DFT results

CAs2O5 (P1) was studied in r2SCAN+rVV10 (remark: without LO-TO splitting), where its highest optical phonon frequency at Γ equals 1647 1/cm.
trigonal RuCoBiO6 (P312) was studied in r2SCAN+U (remark: without LO-TO splitting), where its highest optical phonon frequency at Γ equals 650 1/cm.
Within r²SCAN, tetragonal Ca4AsNSe (I4mm) (remark: without LO-TO splitting) is found to have a highest optical phonon frequency at Γ of 439 1/cm.
Within r²SCAN, CaZnO2 (P3121) (remark: without LO-TO splitting) is found to have a highest optical phonon frequency at Γ of 627 1/cm.
orthorhombic Y2TeSe2 (Immm) was studied in r2SCAN+rVV10 (remark: without LO-TO splitting), where its highest optical phonon frequency at Γ equals 203 1/cm.
Sr4GeTe5 (I4) was studied in r2SCAN+rVV10 (remark: without LO-TO splitting), where its highest optical phonon frequency at Γ equals 157 1/cm.
Ba2Sn3S8 (C2/m) was studied in r2SCAN+rVV10 (remark: without LO-TO splitting), where its highest optical phonon frequency at Γ equals 338 1/cm.
hexagonal Ca3SiO5 (P63mc) was studied in r²SCAN (remark: without LO-TO splitting), where its highest optical phonon frequency at Γ equals 921 1/cm.